compound & theory & remark & formation energy [eV/atom] \\
\hline
melt-quenched amorphous Ge33Sb5Te62 & r2SCAN+D3 & a learned potential made the glass & 0.035 \\
amorphous Si56La27Al17 oxide & DFT-r2SCAN & a learned potential made the glass & -3.176 \\
melt-quenched amorphous Al0.57Si0.38Ti0.05O0.912N0.535 & DFT-r2SCAN & a learned potential made the glass & -2.289 \\
melt-quenched amorphous 83.7SiO2–16.3Y2O3 (mol%) & DFT-r2SCAN & a learned potential made the glass & -3.148 \\
melt-quenched amorphous 72.9SiO2–10.5Al2O3–9.9TiO2–6.6MgO (mol%) & DFT-r2SCAN & a learned potential made the glass & -2.965 \\
melt-quenched amorphous Si0.69Ta0.31O1.336N0.546 & DFT-r2SCAN & a learned potential made the glass & -2.283 \\
melt-quenched amorphous Ge35Si13Sb11Se29.5Te11.5 & r2SCAN+D3 & a learned potential made the glass & -0.044 \\
amorphous Si46La26Sr18Ti10 oxide & DFT-r2SCAN & a learned potential made the glass & -3.270 \\
amorphous Mg48Al27Si15Ti10 oxide & DFT-r2SCAN & a learned potential made the glass & -2.994 \\
amorphous As36Ge12Te52 & r2SCAN+D3 & a learned potential made the glass & 0.098 \\
melt-quenched amorphous 50.4Al2O3–49.6SiO2 (mol%) & DFT-r2SCAN & a learned potential made the glass & -3.039 \\
amorphous Si63Al37 oxynitride with 27% N & DFT-r2SCAN & a learned potential made the glass & -2.404 \\
amorphous Si64Al36 oxynitride with 27% N & DFT-r2SCAN & a learned potential made the glass & -2.400 \\
melt-quenched amorphous Ge31Ga12Se43.3Te13.7 & r2SCAN+D3 & a learned potential made the glass & -0.228 \\
melt-quenched amorphous 86.2SiO2–6.4Ta2O5–7.4TiO2 (mol%) & DFT-r2SCAN & a learned potential made the glass & -2.942 \\
amorphous Ge22Se78 & r2SCAN+D3 & a learned potential made the glass & -0.104 \\
melt-quenched amorphous 31Ta2O5–48.3SiO2–13.8TiO2–6.9Y2O3 (mol%) & DFT-r2SCAN & a learned potential made the glass & -3.030 \\
a-Si-Al-O-N (cation ratio Si:Al = 79:21, N/(N+O) = 0.14) & DFT-r2SCAN & a learned potential made the glass & -2.624 \\
melt-quenched amorphous Ge26Sb6S34Se34 & r2SCAN+D3 & a learned potential made the glass & -0.221 \\
melt-quenched amorphous 24.2Al2O3–44.7SiO2–31.1SrO (mol%) & DFT-r2SCAN & a learned potential made the glass & -3.135 \\
melt-quenched amorphous 85.7SiO2–7.4Al2O3–6.9Ta2O5 (mol%) & DFT-r2SCAN & a learned potential made the glass & -2.911 \\
melt-quenched amorphous Si0.7Ta0.3O1.617N0.355 & DFT-r2SCAN & a learned potential made the glass & -2.503 \\
amorphous Si64Mg24Al12 oxide & DFT-r2SCAN & a learned potential made the glass & -2.935 \\
melt-quenched amorphous Ge31As12Se57 & r2SCAN+D3 & a learned potential made the glass & -0.131 \\